Simulation summary

DFT (r2SCAN) gives Ru5Pt [R32, No. 155] a DOS within ~0.2 eV of E_F of 0.824 states/eV per atom, a Drude ħω_p (rms average over x, y and z) of 5.909 eV, an in-plane Drude plasma frequency of 5.519 eV, a Drude plasma frequency for light polarized along c of 6.619 eV, an orientationally averaged ρλ figure of merit of 7.595 10⁻¹⁶ Ω m² and a ρ_0λ within the basal plane of 9.103 10⁻¹⁶ Ω m².